Formula & Space group & Theory & Remark & Result \\
\hline
In2GaAlSb3As & P1 & LDA & - & volume 29.1 Å3/atom \\
SnCl4 (tetrachlorostannane) & I-42m & rVV10 & - & volume 29.5 Å3/atom \\
Ni2CuAl3 & Cmmm & HSE06 & without LO-TO splitting & highest-frequency Γ mode without LO–TO splitting 338 cm^-1 \\
Sc2TiInO & P4/mmm & WC & - & density of states within about 0.2 eV of the Fermi energy 0.733 states/eV per atom; spin polarization around the Fermi energy -10.73 %; largest single-site spin moment (m_max) 0.246 Bohr magnetons \\